Task: estimate the HSE12s result for orthorhombic ZrSc2N3 [Immm, no. 71].
Answer: softest optical mode frequency at q = 0 (negative if unstable) 221.9 cm-1

Task: estimate the HSE06 hybrid DFT result for cubic Cu3Si [Pm-3m, no. 221].
Answer: volume per atom 12.0 Å3/atom

Q: What does DFT (PBEsol) give for LaAuSe2 [Pnnm]?
A: The calculated band-gap energy is 1.32 eV.

Task: estimate the r2SCAN meta-GGA result for chalcopyrite GaAgS2 (under uniaxial strain of +1.5% in the [001] direction, other dimensions fixed).
Answer: strain energy 1.190 meV per atom and applied uniaxial stress (σ > 0 for tension) 1.174 GPa

Task: estimate the DFT-LDA result for Hg2Zn4S3Se3 [P3m1].
Answer: E_f -0.58 eV/atom

Task: estimate the DFT (PBEsol) result for rhombohedral ordered Hg0.6Zn0.4Se [R3m, no. 160] (remark: doubtful).
Answer: lattice thermal conductivity κ_L along c at 300 K 0.433 W m-1 K-1

Q: What does GFN1-xTB (tight binding) give for orthorhombic ordered Sn0.5Si0.25Ge0.25 [Imm2, no. 44]?
A: The volume per atom is 27.9 Å3/atom.

Task: estimate the optB88-vdW result for hexagonal Cd2Ti [P6/mmm, no. 191].
Answer: density of states N(E) averaged over approximately E_F ± 0.2 eV 1.039 states/eV per atom, mean Fermi speed 2.679 10⁵ m/s and largest local magnetic moment (spin contribution) 0.003 Bohr magnetons